Calculated properties

crystal & symmetry & functional & energy of mixing from CdZn3S3Te and CdZn3Se3Te in the Cm structure [meV/atom] \\
\hline
CdS2SeTeZn3 & Cm & r2SCANh & 5.729 \\